Calculated properties

When Si on Ga's site next to a vacancy of Ga in zinc-blende GaAs in F-43m (charge -1, spin 1/2, about C1 symmetry, nucleus: As with 4 Ga at 2.45 to 2.48 Å, 4.08 Å from the atom with the most spin) is calculated with DD-PBE0 on HSE06 geometries, the spin density integrated over the atom's Voronoi cell is 0.041 electrons. We ran HSE06 on a •N≡Ga2Al dangling bond with an added F, near the interface of Si3N4 on polar-face Al0.25Ga0.75N (d = 1.1 Å into Al0.25Ga0.75N, interface 2: N-polar Al0.25Ga0.75N(000-1)/Si3N4) (remark: one site in one model; the passivant doesn't stay bonded at the defect; the defect moves or rebonds away from this site) and found that its net spin magnetic moment in charge state -1 is 1 Bohr magnetons, its nearest-neighbor distance of the F atom, to Si, charge state -1 is 1.739 Å, its q_IAO(F), charge state -1 is -0.52 e and its largest atomic Hirshfeld spin population, on N, charge state -1 is 0.74 Bohr magnetons. We ran HSE06 on a C–Ge defect pair (CO–GeZr) in monoclinic zirconium dioxide in #14 (charge +1, spin 1/2, on the O site with 4 Zr at a mean 2.21 Å, about C1 symmetry, nucleus: Ge with 3 O at 1.78 to 1.81 Å and 1 C at 1.90 Å, part of the defect, 1.9 Å from the atom with the most spin) (remark: this charge is never the stable one) and found that its ⁷³Ge quadrupolar coupling constant is 80.0 MHz, its asymmetry of the EFG tensor is 0.22, its spin density integrated over the atom's Voronoi cell is 0.012 electrons, its l = 0 projected spin population in the atom's PAW sphere is -0.008 electrons and its d-orbital spin population in the atom's PAW sphere is 0.009 electrons. We ran ωB97X-D3(BJ) on the gas-phase ligand exchange Sn(C2H5)2(CH3)2 + Zn(C2H5)2 → Sn(C2H5)3(CH3) + Zn(C2H5)(CH3) and found that its ΔS of reaction at 1 bar and 298 K is -3.3 J/(mol K) and its ZPE contribution to the enthalpy of reaction is -0.4 kJ/mol. When (V_S + H) near the interface of monolayer WS2 with an overlying amorphous HfO2 film (at a depth of 1.5 Å in single-layer WS2 from interface 1) is calculated with HISS (remark: one site in one model; one charge is only metastable; the same calculation in HSE06 missed its lab check), the CTL (-2/-3) referenced to the VBM of single-layer WS2 is 3.04 eV. We ran harmonic transition-state theory on RPBE//rev-vdW-DF2 on the reaction MoP(PF3)3* → Mo(PF3)3* + P* on Mo/N-terminated β-Mo2N(001) (remark: the program warned about an electronic state; no saddle was found on the path) and found that its log10 of the forward rate constant in s⁻¹ at 200 °C is 7.6, its log10 of the forward rate constant in s⁻¹ at 300 °C is 8.4, its log10 of the forward rate constant in s⁻¹ at 400 °C is 9.0 and its log₁₀(k_−1/s⁻¹), reverse step, per site with θ = 1 for each reacting adsorbate, T = 300 °C is 9.1. We ran r²SCAN+rVV10 on a surface N atom (bonded to 3 H and Si; donating an H bond to Cl, donating an H bond to N; level with the adsorbate-free surface's top heavy atom) beside reacted HCl (split into Cl (with no bond to the surface) and H (on N)) on α-cristobalite-type SiO2(101) with a surface NH2 concentration of 4.9 × 10¹⁸ m⁻² (adsorption density 0.61 nm⁻²) (remark: one of several forms of this termination; the surface is metastable, as it has a lower form; other products may be lower) and found that its shortest N–H bond is 1.02 Å, its N-H bond length (max) is 1.10 Å, its bond distance R(N–Si) is 1.79 Å, its H···N distance of the donated hydrogen bond is 2.21 Å and its H···Cl distance of the donated hydrogen bond is 1.83 Å. When the aqueous cleavage of the Ge-Ge bond of Ge(OGeH3)3-GeH3 (a cluster model of germanium under its native oxide) by F⁻ (plus 3 explicit H2O, etchant conc. 1 M, proceeding associatively) is calculated with r²SCAN-D4/SMD//B3LYP-D4 (remark: this method missed its lab check; no saddle was found, so a constrained structure stands in for it), the relative Gibbs energy of TS2 (Ge-Ge cleavage, 25 °C, separated reactants = 0) is 133.0 kJ/mol. We ran HSE06 on S incorporated on the P sublattice (SP) in ordered Ga0.25Al0.75P in #215 (atomically ordered alloy, each species in equilibrium with its pure elemental phase) (remark: not checked against measurements) and found that its formation energy with the Fermi level at midgap is -0.54 eV, its preferred defect charge q with the electron chemical potential at mid-gap is 1 e and its charge-state +1 formation energy (E_F at the VB maximum) is -1.70 eV. We ran CCSD(T)//ωB97X-D3(BJ) on the gas-phase dissociative electron attachment e⁻ + Mn(MeCp)(CO) → Mn(MeCp)⁻ + CO (remark: not checked against measurements; spin-contaminated) and found that its thermochemical threshold at 0 K is -0.15 eV. When migration of the complex of substitutional Si and a vacancy on Al sites along the Σ3 (112) symmetric tilt grain boundary about [1-10] in CsCl-structured RhAl is calculated with r²SCAN (remark: not checked against measurements), the segregation energy relative to the same defect in bulk RhAl (negative = favourable) is 0.01 eV. We ran HISS on an O vacancy near the interface of Al2O3 on SiO2 on Si(001) (0.0 Å into the amorphous SiO2 from interface 4, the lower (001) face of Si against SiO2, at a site bonded to 2 Si, Fermi level at the VBM of Si, against O2 molecules) (remark: one site in one model; not checked against measurements) and found that its defect formation energy E_f for q = 0 is 4.88 eV.